Computed values

Within DFT-PBEsol, PtCu4Ag (C2/m) is found to have a ΔHf of 0.0 eV/atom.
Within hybrid DFT (HSE06), Ru2CoAl3 (P4/mmm) (remark: doubtful: it includes the strain energy of another functional's geometry) is found to have a ΔHf of -0.7 eV/atom.
SnGe3C2 (P3m1) was studied in DFT-PBEsol, where its ΔHf equals 0.6 eV/atom.
Cd2ZnSeTe2 (Cmc2_1, orthorhombic) was studied in DFT-PBEsol, where its ΔHf equals -0.4 eV/atom.
ZnHg3Se4 (Cm, monoclinic) was studied in hybrid DFT (HSE06), where its ΔHf equals -0.4 eV/atom.
Within DFT-PBEsol, Sc2S3 (R-3c) is found to have a ΔHf of -1.9 eV/atom. Experimentally, Sc2S3 (Fddd) has a formation enthalpy of -1171.5 kJ/mol, or -2.4284 eV/atom (298 K).
Within hybrid DFT (HSE06), Be3HgTe3S (R3m) is found to have a ΔHf of -0.4 eV/atom.
Mg3Pd2Ag3 (P-62m, hexagonal) was studied in optB88-vdW (remark: doubtful: it includes the strain energy of another functional's geometry), where its ΔHf equals -0.3 eV/atom.
Within r2SCAN+SOC, HfTi2MoN4 (P-3m1) (remark: doubtful: it includes the strain energy of another functional's geometry) is found to have a ΔHf of -1.3 eV/atom.
Sc4RuCu2Ga (R-3m, rhombohedral) was studied in BEEF-vdW (remark: doubtful: it includes the strain energy of another functional's geometry), where its ΔHf equals -0.5 eV/atom.
Within hybrid DFT (HSE06), Ca2Mg5Y (I4/mmm, tetragonal) (remark: doubtful: it includes the strain energy of another functional's geometry) is found to have a ΔHf of -0.1 eV/atom.
Within DFT (r2SCAN), ZrTaSi (P4/nmm, tetragonal) is found to have a ΔHf of -0.8 eV/atom.
Ba3SrO3 (R3m, rhombohedral) was studied in DFT (r2SCAN), where its ΔHf equals -2.3 eV/atom.
Within DFT (LDA), MgCd3Zn2Te5S (Cm) (remark: doubtful: it includes the strain energy of another functional's geometry) is found to have a ΔHf of -0.4 eV/atom.
Within WC, SrAgCu2Sb2 (P-3m1, trigonal) (remark: doubtful: it includes the strain energy of another functional's geometry) is found to have a ΔHf of -0.3 eV/atom.
Within DFT (r2SCAN), Cu8Ti2Pt (C2/m, monoclinic) is found to have a ΔHf of -0.1 eV/atom.
Nb4CoRu3Al2 (C2) was studied in DFT-PBEsol, where its ΔHf equals -0.2 eV/atom.
Li2IrI3Br3 (P1, triclinic) was studied in HSE06+D3(BJ), where its ΔHf equals -1.0 eV/atom.
Ti6SnGePt (P-6) was studied in optB86b-vdW (remark: doubtful: it includes the strain energy of another functional's geometry), where its ΔHf equals -0.6 eV/atom.
Within DFT (r2SCAN), La4BiSbAsTe (P-1, triclinic) is found to have a ΔHf of -1.7 eV/atom.
Within PET-OMat-S (machine-learned potential), Ca3Cu4Si2 (C2/m, monoclinic) is found to have a ΔHf of -0.3 eV/atom.
Within rev-vdW-DF2, Sc2Te5S (Cm, monoclinic) is found to have a ΔHf of -0.8 eV/atom.
Bi2Ge3O9 (P6_3/m, hexagonal) was studied in AM05 (remark: doubtful: it includes the strain energy of another functional's geometry), where its ΔHf equals -1.5 eV/atom.
A sheet of TaSe2H (R3m, rhombohedral) (1L) was studied in rev-vdW-DF2, where its ΔHf equals -0.7 eV/atom.
Within vdW-DF2, Ta2Ni3Rh (Amm2, orthorhombic) is found to have a ΔHf of -0.4 eV/atom.
Y3AlSe2 (Immm, orthorhombic) was studied in r2SCAN+rVV10 (remark: doubtful: it includes the strain energy of another functional's geometry), where its ΔHf equals -1.5 eV/atom.
Within rev-vdW-DF2, Ca4Pt4SiGe3 (R3, rhombohedral) (remark: doubtful: it includes the strain energy of another functional's geometry) is found to have a ΔHf of -0.9 eV/atom.
Fe13Co2Ir (P4/mmm, tetragonal) was studied in DFT (r2SCAN), where its ΔHf equals -0.1 eV/atom.
Within DFT (r2SCAN), Ag5In2Sn2 (P-1, triclinic) (remark: doubtful: it includes the strain energy of another functional's geometry) is found to have a ΔHf of 0.1 eV/atom.
Within BLYP, SrAu3 (R-3m, rhombohedral) (remark: doubtful: it includes the strain energy of another functional's geometry) is found to have a ΔHf of -0.7 eV/atom.
Zn3HgSe2Te2 (Amm2, orthorhombic) was studied in DFT (LDA) (remark: doubtful: it includes the strain energy of another functional's geometry), where its ΔHf equals -0.4 eV/atom.
WCoNi2Si5 (P3m1, trigonal) was studied in MACE-MPA-0 (machine-learned potential), where its ΔHf equals -0.3 eV/atom.